crystal & space group & system & theory & remark & result & observed \\
\hline
SrFe2HfO6 & R3 & +3% biaxial strain in the (0001) plane & DFT-r2SCAN & - & largest spin moment on one atom 3.987 μB; mean in-plane stress, positive in tension 9.742 GPa & - \\
NiAu4 & Im-3m & fixed NiHg4 cell & DFT-PBEsol & - & largest spin moment on one atom 0.043 μB; spin polarisation near the Fermi level -26.04 % & - \\
Co3Ni2Cu3Al8 & Pmm2 & - & DFT (LDA) & doubtful: the smearing may have much effect on the result & largest spin moment on one atom 0.000 μB & - \\
Mg2VO4 & Fd-3m & antiferromagnetic order between adjacent (001) planes & PBEsol+U & - & largest spin moment on one atom 1.138 μB & - \\
Ba3FeO4F & I4/mcm & - & PBE+U & - & largest spin moment on one atom 4.140 μB & - \\
ScLaBiFeO6 & R3 & +2.4% (0001) biaxial strain & DFT-HSE06 & - & largest spin moment on one atom 4.184 μB & - \\
MgCr2Ni4Ge6 & Cmmm & - & DFT-PBE & - & largest spin moment on one atom 1.870 μB & - \\
Cu2SiO4 & I-42m & - & PBEsol+U & not the ground state & largest spin moment on one atom 0.728 μB & - \\
Fe2PtB2 & Cmcm & - & DFT-PBE & - & largest spin moment on one atom 2.190 μB & - \\
Cr5Cu4Ge4 & I4/m & - & DFT-PBE & - & largest spin moment on one atom 2.540 μB & - \\
Gd2Co3Sn5 & Ibam & - & PBE+U & - & largest spin moment on one atom 6.930 μB & - \\
KCr3O8 & C2/m & uniaxial strain ε = +1% along [001] & DFT-PBEsol & - & largest spin moment on one atom 2.398 μB; energy relative to the unstrained cell 0.078 meV/atom; uniaxial stress, positive in tension 0.371 GPa & - \\
ZrVS4 & P-3m1 & -0.5% (0001) biaxial strain & PBE+D3(BJ) & - & largest spin moment on one atom 0.994 μB; energy relative to the unstrained cell 0.468 meV/atom; mean in-plane stress, positive in tension -0.806 GPa & - \\
CrN & I4/mmm & +3.6% shear strain between [100] and [001] & DFT-PBEsol & - & largest spin moment on one atom 1.867 μB; energy relative to the unstrained cell 2.959 meV/atom; shear stress 3.106 GPa & unstrained CrN (phase not stated): ordered moment = 2.36 μB (for Cr, 4.2 K, low-temperature distorted phase, neutron diffraction) \\
NbNiSi & Pnma & - & DFT-PBE & - & largest spin moment on one atom 0.000 μB & - \\
CdMnS2 & Cm & uniaxial strain ε = +2.4% along [100] & DFT-PBEsol & - & largest spin moment on one atom 4.272 μB; energy relative to the unstrained cell 1.886 meV/atom; uniaxial stress, positive in tension 1.158 GPa & - \\
Li8VO6 & R-3 & +0.75% (0001) biaxial strain & DFT-PBEsol & - & largest spin moment on one atom 0.803 μB; energy relative to the unstrained cell 0.641 meV/atom; mean in-plane stress, positive in tension 1.670 GPa & - \\
Li4MnFe3O8 & P-1 & - & PBE+U & - & largest spin moment on one atom 4.270 μB & - \\
Cr2Mn2Sb2O9 & P-3c1 & - & PBE+U & - & largest spin moment on one atom 4.590 μB & - \\
MnZnSe2 & P3m1 & -2.4% biaxial strain in the (11-20) plane & BLYP & - & largest spin moment on one atom 4.285 μB; energy relative to the unstrained cell 7.669 meV/atom; mean in-plane stress, positive in tension -1.873 GPa & - \\
Co2Cr2O7 & Fdd2 & - & PBE+U & - & largest spin moment on one atom 2.860 μB & - \\
BiInMn2O6 & R3 & - & DFT-r2SCAN & - & largest spin moment on one atom 4.280 μB & - \\
CoNiTi2O6 & R3 & +0.5% uniaxial strain along [0001] & DFT-PBEsol & - & largest spin moment on one atom 2.499 μB; energy relative to the unstrained cell 0.106 meV/atom; uniaxial stress, positive in tension 0.992 GPa; density of states within about 0.2 eV of the Fermi level 0.696 states/eV per atom; spin polarisation near the Fermi level -100 % & - \\
BaGdSi4N7 & P6_3mc & - & PBE+U & - & largest spin moment on one atom 6.840 μB & - \\